tetragonal AuBSe2 (space group I-42d) / r2SCAN+D3(BJ)-ATM+SOC / conduction-band effective mass: 0.10 m₀
tetragonal Au2AgSb (space group P4/mmm) / PBEsol+D3(BJ) / theoretical E_g: 0.00 eV